Within HISS, ZrGeO$_4$ [No. 125] (remark: doubtful) is found to have a directionally averaged hole effective mass (harmonic mean) of 2.071 m₀.

A neutral W-on-Mo antisite (site 1 of 4) in W3Mo5 [P4mm] (32-atom cell, W-rich) was studied in DFT (PBEsol), where its formation energy E$_f$ equals 0.00 eV.

Within MS1, GaNi$_6$W [No. 123] is found to have a mean density of states in a window of roughly ±0.4 eV centred on E$_F$ of 0.745 states/eV per atom.

A V$_{Ti}^{0}$ center in Ti$_2$MgC [No. 194] (32-atom host supercell, chemical potentials taken from the elemental phases) was studied in DFT-LDA (remark: doubtful: it includes the strain energy of another functional's geometry), where its formation energy E$_f$ equals 4.37 eV.

A Zr$_{La}$ center in Al$_6$Zn$_3$La$_2$ [No. 157] (substitution level 1/6) was studied in PET-MAD-S 1.6 (machine-learned potential), where its ΔE$_{sub}$ equals 1.42 eV.

Within rVV10, Sn substituting for Hf (site 5 of 5) in Hf5Se7Te3 [P3m1] (1 in 15) is found to have a ΔE$_{sub}$ of 2.85 eV.

Within OFR2, a La$_{i}^{0}$ center in La$_6$CN$_2$O$_3$ [No. 12] (36-atom host supercell, chemical potentials taken from the elemental phases) (remark: doubtful: it includes the strain energy of another functional's geometry) is found to have a formation energy E$_f$ of 4.92 eV.

Zr$_3$HfCN$_3$ [No. 99] was studied in DFT (PBEsol), where its atomic volume equals 11.9 Å³/atom.

Within DFT (PBEsol), Bi$_3$Sb$_2$Se$_2$ [No. 2] is found to have a length of lattice vector a of 4.309 angstrom, a b lattice parameter of 7.351 angstrom, a lattice parameter c of 7.608 angstrom, a crystal density of 7.848 g/cm^3, a mean nearest-neighbor separation of 2.902 angstrom and a Sb–neighbour distance averaged over the 5 closest atoms of 3.093 angstrom.

huntite-type Al$_3$EuB$_4$O$_{12}$ was studied in DFT (PBEsol), where its mean density of states in a window of roughly ±0.4 eV centred on E$_F$ equals 0.464 states/eV per atom, its spin polarization near E$_F$ equals 85.35 % and its max. atomic spin moment m$_s$ equals 6.090 μ_B.

the (010) Mg$_2$RaS$_3$ surface [No. 71] (slab thickness = 7.8 Å) was studied in HISS, where its VBM depth below vacuum equals 5.42 eV.

Within MACE-MPA-0 (machine-learned potential), a Nb$_{Mn}$ center (next to 7 Al and 5 Mn) in rhombohedral Al$_8$Mn$_5$ (substitution level 1/10) is found to have a ΔE$_{sub}$ of 0.37 eV.

A P$_{Ni}^{0}$ center in NiIr$_3$La$_2$P$_4$ [No. 115] (40-atom simulation cell) was studied in vdW-DF-C09, where its mean density of states in a window of roughly ±0.4 eV centred on E$_F$ equals 0.420 states/eV per atom.

Within MACE-MPA-0 (machine-learned potential), the (101) surface of LaCu2Zn4 [I4/mmm] (8.0 Å film) is found to have a surface energy of 1.01 J/m².

Within SevenNet-l3i5 (machine-learned potential), NiZr$_4$P [No. 124] is found to have an atomic volume of 18.7 Å³/atom.

Within HSE06 hybrid DFT, Mg2 S1 Se1 Te2 Zn2 [No. 81] is found to have a theoretical electronic band gap of 2.70 eV.